Calculated properties

* dissociative electron ionisation of an isolated RuOCl3 molecule giving neutral RuOCl2, Cl⁺ and 2 outgoing electrons: CCSD(T)//ωB97X-D3(BJ) (remark: not checked against measurements; some of this molecule's thresholds have a large triples correction; a ground state's spin is unsure; spin-contaminated) thermodynamic threshold energy at 0 K 15.12 eV
* V_O defect in amorphous InGaZnO4 with a low density of 4.75 g/cm³, mean over O sites bonded to 1 In + 2 Ga + 1 Zn: r2SCAN (remark: a learned potential made the glass; not checked against measurements) ΔE relative to the O-site average, q = +2 -0.01 eV
* romarchite (SnO), Na replacing Sn (Na_Sn), in the growth that favours it most, with chemical potentials relative to the elements of -1.54 eV for Na and 0 eV for Sn: r²SCAN+rVV10 with HSE06 band edges + a hydrogenic model with r²SCAN's band mass (remark: an unsure finite-size correction; not checked against measurements) formation energy E_f of the defect with charge 0 for a Fermi level at the top of the valence band 0.49 eV
* PdY in Cmcm, r2SCAN structure, axes a < c < b: HSE06 Sharvin conductance per unit area through the (111) plane 0.659 ×10¹⁵ S/m²
* cubic BN, S replacing N (S_N), charge +1: r2SCAN (remark: such values missed their lab check) N 1s core-electron binding energy shift ΔCEBE referenced to defect-free bulk (initial-state model, mean of 12 atoms at a distance of 2.6 Å from the defect centre) 0.84 eV
* alpha-MoSi2, Ru replacing Mo (Ru_Mo): PBEsol (remark: not checked against measurements) trace of the relaxation volume tensor -1.8 Å^3, dE_f/dε for biaxial strain in the (001) plane, tension positive 3 meV/%, dE_f/dε (uniaxial stress ∥ [100], tensile ε > 0) 1 meV/%
* a free-standing (100) film of 5 cation layers cut from polar orthorhombic (Pmn21) HfO2, indexed on a 3.4 × 5.1 × 3.8 Å cell, bare: one-shot HSE06 on r²SCAN+rVV10 orbitals and geometries (remark: not checked against measurements) surface energy σ (mean of both faces) 1.89 J/m², relative energy ΔE referenced to monoclinic P21/c bulk 1054.4 meV per cation, parent-crystal ΔE vs. bulk monoclinic (P21/c) 136.2 meV per cation
* 4H-SiC, W replacing Si (W_Si), 4H polytype, charge 0, spin 1, on the quasi-cubic site of Si, about C3v symmetry, nucleus: Si with 4 C at 1.87 to 1.89 Å, 3.2 Å from the atom with the most spin, mean of 3 alike: HSE06 (remark: the isotropic part lacks core polarization) smallest-magnitude principal value of the ²⁹Si hyperfine tensor -28.3 MHz, ²⁹Si hyperfine parameter A_2 (principal values ordered by magnitude) -28.4 MHz, ²⁹Si HF tensor principal value A_ii (largest in magnitude) -33.1 MHz
* an adlayer of Me-amd on Si-terminated CoSi2(111), 1.49 nm² cell, Me-amd: N,N'-dimethylacetamidinate: rev-vdW-DF2 work function at a coverage of 0.7 per nm² 4.08 eV, Bader net charge per adsorbed species (mean) at 0.7/nm² -0.64 e, work function at a coverage of 1.3 per nm² 3.23 eV, Bader net charge per adsorbed species (mean) at 1.3/nm² -0.75 e, work function at a coverage of 2.0 per nm² 2.73 eV, Bader net charge per adsorbed species (mean) at 2.0/nm² -0.77 e
* the reaction CN* → C* + N* on Al-terminated γ-TiAl(110): harmonic transition-state theory on optB88-vdW//rev-vdW-DF2 (remark: the same calculation in rev-vdW-DF2 missed its lab check on barriers) log₁₀ of the forward rate constant k_f (s⁻¹) at 200 °C 5.0, log₁₀ of the forward rate constant k_f (s⁻¹) at 300 °C 6.3, log₁₀ of the forward rate constant k_f (s⁻¹) at 400 °C 7.3, lg(k_rev/s⁻¹) at 300 °C, site-normalised, unit coverages -5.7
* an N dangling bond (backed by two Si) near the interface of Si3N4 on the polar faces of GaN, 3.4 Å into the amorphous Si3N4 from interface 2, the N face, (000-1), of GaN against Si3N4: r2SCAN (remark: one site in one model; the same calculation in HSE06 missed its lab check) thermodynamic charge-state transition energy (0/-1) from the valence band top of GaN 1.27 eV
* Mo3Sb7 in Im-3m, r2SCAN structure: PBEsol + Boltzmann transport with a constant mean free path (remark: the same calculation in r2SCAN missed its lab check) apparent charge-carrier density from the modulus of the mean Hall constant at 295 K 4.49 ×10²² cm⁻³, Hall mobility μ_H at 295 K per nanometer of mean free path 0.609 cm²/(V s)
* NbSe3 in P21/m, r2SCAN structure, axes b < a < c: r²SCAN + Boltzmann transport with a constant mean free path (remark: not checked against measurements; without dispersion, so weakly bound layers or chains may lie too far apart) orbital magnetoresistance with the field perpendicular to the current (three-axis average, field × mean free path = 100 T nm) 2.9 %, orbital magnetoresistance with the field perpendicular to the current (three-axis average, field × mean free path = 1000 T nm) 160 %, orbital magnetoresistance with field parallel to current (average of three axes, B times mean free path = 100 T nm) 1.0 %, orbital magnetoresistance with field parallel to current (average of three axes, B times mean free path = 1000 T nm) 23 %
* 4-monolayer-thick MoS2 film stacked AbA/BcB/AbA/BcB from bottom to top, sites lettered from the bottom, anions in capitals, doped by two symmetric gates, carriers at 300 K, atoms held fixed: rev-vdW-DF2 with spin-orbit coupling (remark: not checked against measurements; rough if the carriers fill a light pocket) μ − E_VBM at an areal hole density of 3×10¹³ cm⁻² -83 meV, μ − E_VBM at an areal hole density of 1×10¹³ cm⁻² -20 meV, μ − E_VBM at an areal hole density of 0.3×10¹³ cm⁻² 23 meV, Fermi level (CBM set to zero) when doped with 0.3×10¹³ electrons per square centimetre -58 meV, Fermi level (CBM set to zero) when doped with 1×10¹³ electrons per square centimetre -24 meV, Fermi level (CBM set to zero) when doped with 3×10¹³ electrons per square centimetre 10 meV
* ZnF2 adsorbed on Ru(0001): optB88-vdW//rev-vdW-DF2 (remark: the same calculation in rev-vdW-DF2 missed its lab check on binding energies) harmonic ΔG_ads at 200 °C, 10 Pa -0.73 eV, harmonic ΔG_ads at 300 °C, 10 Pa -0.50 eV, harmonic ΔG_ads at 400 °C, 10 Pa -0.27 eV
* MoO2* dissociation to MoO* + O* on O/Mo(110) with an initial coverage of 10.7 O atoms/nm², 1.12 nm² cell: harmonic transition-state theory on r²SCAN+rVV10//rev-vdW-DF2 (remark: the same calculation in rev-vdW-DF2 missed its lab check on clean surfaces' barriers; the layer rearranges into a higher form than its reference, and a lower one may exist; an adsorbed state may be short-lived; the layer has a lower arrangement that the search missed; the barrier may be too high, as the path starts above the reactants' lowest state; the saddle has no imaginary mode on a rigid slab; the barrier may be too low, as DFT didn't follow the whole path) lg(k_rev/s⁻¹) at 300 °C, site-normalised, unit coverages -1.2